Computed values

Calculations on a Zn atom (bonded to 4 O; 3.95 Å from the defect) at an O vacancy with one H 2.8 Å away (charge -1; as H on metal; the missing O was bonded to 3 Ga; the metals nearest to the vacant site are Ga at 1.5 Å, Ga at 1.6 Å, Ga at 2.5 Å, Zn at 3.3 Å and Zn at 3.7 Å) in amorphous gallium zinc oxide with an atomic Ga:Zn ratio of 1:2 with r²SCAN (remark: such values missed their lab check; a learned potential made the glass; metals trap two of the electrons, and in HSE06 such forms are almost never as stable as charge +1) yield a C_Q(⁶⁷Zn) of 28.9 MHz and an electric field gradient asymmetry parameter of 0.46.

With HSE06 on r2SCAN geometries, we obtain for a Zn atom (bonded to 4 O; 3.63 Å from the defect) at interstitial H (charge -1; as H on metal; nearest metals Zn at 1.7 Å, In at 1.8 Å, Ga at 2.8 Å, Ga at 2.9 Å and Ga at 3.4 Å) in amorphous mixed oxide of indium, gallium and zinc in the atomic proportions 1:4:1 (remark: such values missed their lab check; a learned potential made the glass; usually not the lowest form at this charge) a C_Q(⁶⁷Zn) of -19.1 MHz.

With HSE06 on r2SCAN geometries, we obtain for a Zn atom (bonded to 4 O; 3.82 Å from the defect) at two interstitial H from a split H2 (charge 0; as one H on metal and a hydroxyl; the metals nearest to either H are Zn at 1.7 Å, In at 2.1 Å, Zn at 2.5 Å, Zn at 2.5 Å and In at 2.7 Å) in InGaZnO₄ (amorphous, quench rate = 270 K/ps) (remark: such values missed their lab check; a learned potential made the glass) a C_Q(⁶⁷Zn) of 23.1 MHz.

Calculations on a Zn atom (bonded to 4 O; 3.76 Å from the defect) at an O vacancy (charge 0; the missing O was bonded to 1 In and 3 Zn; nearest metals Zn at 1.7 Å, Zn at 1.9 Å, Zn at 2.0 Å, In at 2.6 Å and Zn at 3.1 Å) in amorphous indium zinc oxide with an atomic In:Zn ratio of 1:5 with LAK on r2SCAN geometries (remark: such values missed their lab check; a learned potential made the glass; it may ionize in a larger cell) yield a C_Q(⁶⁷Zn) of 14.8 MHz.

With r²SCAN, we obtain for a Zn atom (bonded to 4 O; 3.86 Å from the defect) at an O vacancy (charge 0; the missing O was bonded to 2 Ga and 1 Zn; nearest metals Ga at 1.5 Å, Ga at 1.6 Å, Zn at 2.3 Å, Zn at 3.3 Å and Ga at 3.6 Å) in amorphous gallium zinc oxide with an atomic Ga:Zn ratio of 1:1 (remark: such values missed their lab check; a learned potential made the glass) a C_Q(⁶⁷Zn) of -19.3 MHz and an electric field gradient asymmetry parameter of 0.72.

With r²SCAN, we obtain for a Zn atom (neighbours O at 1.94, 1.97 and 2.05 Å; H at 1.62 Å; nearest metal Ga at 3.10 Å; 1.62 Å from the defect) at an O vacancy with one H 3.6 Å away (charge -1; as H on metal; the missing O was bonded to 4 Zn; the metals nearest to the vacant site are Zn at 1.6 Å, In at 1.6 Å, Zn at 1.9 Å, Zn at 3.3 Å and Zn at 3.5 Å) in amorphous mixed oxide of indium, gallium and zinc in the atomic proportions 1:3:6 (remark: such values missed their lab check; a learned potential made the glass; metals trap two of the electrons, and in HSE06 such forms are almost never as stable as charge +1) a C_Q(⁶⁷Zn) of 10.6 MHz and an electric field gradient asymmetry parameter of 0.07.

Calculations on a Zn atom (bonded to 4 O; 3.28 Å from the defect) at an O vacancy holding one H (charge +1; as H on metal; the missing O was bonded to 1 Ga and 3 Zn; nearest metals Zn at 1.9 Å, Ga at 2.0 Å, Zn at 2.0 Å, Zn at 2.4 Å and Zn at 3.1 Å) in amorphous gallium zinc oxide with an atomic Ga:Zn ratio of 1:5 with LAK on r2SCAN geometries (remark: such values missed their lab check; a learned potential made the glass) yield a C_Q(⁶⁷Zn) of -19.5 MHz.

Calculations on a Zn atom (bonded to 4 O; 3.01 Å from the defect) at interstitial H (charge -1; as H on metal; nearest metals In at 1.8 Å, Zn at 2.2 Å, Zn at 2.5 Å, In at 2.7 Å and In at 3.0 Å) in amorphous In-Zn oxide (In:Zn = 2:1) with HSE06 on r2SCAN geometries (remark: such values missed their lab check; a learned potential made the glass; usually not the lowest form at this charge; includes a lasting rearrangement of the glass) yield a C_Q(⁶⁷Zn) of 24.0 MHz.

With LAK on r2SCAN geometries, we obtain for a Zn atom (bonded to 4 O; 2.94 Å from the defect) at interstitial H (charge -1; as a hydroxyl; nearest metals Zn at 2.3 Å, Zn at 2.7 Å, Zn at 2.7 Å, Ga at 2.8 Å and In at 2.8 Å) in amorphous mixed oxide of indium, gallium and zinc in the atomic proportions 1:1:4 (remark: such values missed their lab check; a learned potential made the glass; metals trap two of the electrons, and in HSE06 such forms are almost never as stable as charge +1; includes a lasting rearrangement of the glass) a C_Q(⁶⁷Zn) of -13.0 MHz.

Calculations on a Zn atom (bonded to 4 O at 1.95 to 2.00 Å) in amorphous indium zinc oxide with an atomic In:Zn ratio of 1:2 (non-defective cell, melt-quench realization 3) with LAK on r2SCAN geometries (remark: such values missed their lab check; a learned potential made the glass) yield a C_Q(⁶⁷Zn) of -19.3 MHz.

With HSE06 on r2SCAN geometries, we obtain for a Zn atom (bonded to 4 O; 2.82 Å from the defect) at interstitial H (charge -1; as a hydroxyl; nearest metals Zn at 2.4 Å, Zn at 2.5 Å, Zn at 2.8 Å, Zn at 2.8 Å and Zn at 2.8 Å) in amorphous indium zinc oxide with an atomic In:Zn ratio of 1:1 (remark: such values missed their lab check; a learned potential made the glass; it may ionize in a larger cell; metals trap two of the electrons, and in HSE06 such forms are almost never as stable as charge +1) a C_Q(⁶⁷Zn) of 26.5 MHz.

With r²SCAN, we obtain for a Zn atom (bonded to 3 O; to 4 O without the defect; 2.68 Å from the defect) at an O vacancy (charge 0; the missing O was bonded to 1 In and 3 Zn; nearest metals In at 1.8 Å, Zn at 1.9 Å, Zn at 2.1 Å, Zn at 2.7 Å and Zn at 3.7 Å) in amorphous mixed oxide of indium, gallium and zinc in the atomic proportions 5:1:6 (remark: such values missed their lab check; a learned potential made the glass) a C_Q(⁶⁷Zn) of 54.5 MHz and an electric field gradient asymmetry parameter of 0.49.

With r2SCAN with semicore states, we obtain for a Zn atom (bonded to 4 O at 1.94 to 2.10 Å) in amorphous gallium zinc oxide with an atomic Ga:Zn ratio of 2:1 (non-defective cell, melt-quench realization 5) (remark: such values missed their lab check; a learned potential made the glass) a C_Q(⁶⁷Zn) of 35.8 MHz.

Calculations on a Zn atom (bonded to 4 O; 3.74 Å from the defect) at an O vacancy with one H 2.5 Å away (charge -1; as H on metal; the missing O was bonded to 2 Ga and 1 Zn; the metals nearest to the vacant site are Ga at 1.4 Å, Zn at 1.6 Å, Ga at 2.9 Å, Ga at 3.4 Å and Zn at 3.4 Å) in amorphous In-Ga-Zn oxide (In:Ga:Zn = 2:3:1) with LAK on r2SCAN geometries (remark: such values missed their lab check; a learned potential made the glass; metals trap two of the electrons, and in HSE06 such forms are almost never as stable as charge +1) yield a C_Q(⁶⁷Zn) of 31.3 MHz.

Calculations on a Zn atom (bonded to 4 O; 2.90 Å from the defect) at interstitial H (charge -1; as H on metal; nearest metals Ga at 1.6 Å, Zn at 2.6 Å, Ga at 2.8 Å, Zn at 2.9 Å and In at 3.0 Å) in amorphous mixed oxide of indium, gallium and zinc in the atomic proportions 1:2:1 with r²SCAN (remark: such values missed their lab check; a learned potential made the glass; usually not the lowest form at this charge; includes a lasting rearrangement of the glass) yield a C_Q(⁶⁷Zn) of 12.2 MHz and an electric field gradient asymmetry parameter of 0.82.

Calculations on a Zn atom (bonded to 4 O; 2.61 Å from the defect) at interstitial H (charge +1; as a hydroxyl; nearest metals In at 2.5 Å, Ga at 2.6 Å, Zn at 2.6 Å, In at 2.6 Å and In at 2.7 Å) in amorphous mixed oxide of indium, gallium and zinc in the atomic proportions 3:1:1 with LAK on r2SCAN geometries (remark: such values missed their lab check; a learned potential made the glass) yield a C_Q(⁶⁷Zn) of 25.7 MHz.

Calculations on a Zn atom (bonded to 4 O at 1.94 to 2.09 Å) in amorphous In-Ga-Zn oxide (In:Ga:Zn = 2:1:3) (defect-free, quenched sample 6) with r2SCAN with semicore states (remark: such values missed their lab check; a learned potential made the glass) yield a C_Q(⁶⁷Zn) of -13.1 MHz.

Calculations on a Zn atom (bonded to 4 O; 2.45 Å from the defect) at interstitial H (charge +1; as a hydroxyl; nearest metals Zn at 2.4 Å, Zn at 2.5 Å, In at 2.6 Å, In at 2.7 Å and In at 2.7 Å) in amorphous indium zinc oxide with an atomic In:Zn ratio of 1:3 with HSE06 on r2SCAN geometries (remark: such values missed their lab check; a learned potential made the glass) yield a C_Q(⁶⁷Zn) of 19.7 MHz.

Calculations on a Zn atom (bonded to 5 O; to 4 O without the defect; 2.69 Å from the defect) at an O vacancy with one H 2.8 Å away (charge -1; as H on metal; the missing O was bonded to 2 In and 1 Zn; the metals nearest to the vacant site are In at 1.8 Å, Zn at 1.9 Å, In at 2.5 Å, Zn at 2.7 Å and In at 3.6 Å) in amorphous indium zinc oxide with an atomic In:Zn ratio of 5:1 with HSE06 on r2SCAN geometries (remark: such values missed their lab check; a learned potential made the glass; it may ionize in a larger cell; metals trap two of the electrons, and in HSE06 such forms are almost never as stable as charge +1) yield a C_Q(⁶⁷Zn) of -15.7 MHz.

With r²SCAN, we obtain for a Zn atom (neighbours O at 1.99, 2.01, 2.04, 2.06 and 2.36 Å; nearest metal Ga at 2.97 Å; 3.09 Å from the defect) at interstitial H (charge +1; as a hydroxyl; nearest metals Ga at 2.4 Å, Ga at 2.4 Å, Ga at 2.5 Å, Ga at 2.9 Å and Zn at 3.1 Å) in amorphous gallium zinc oxide with an atomic Ga:Zn ratio of 5:1 (remark: such values missed their lab check; a learned potential made the glass) a C_Q(⁶⁷Zn) of 12.0 MHz and an electric field gradient asymmetry parameter of 0.23.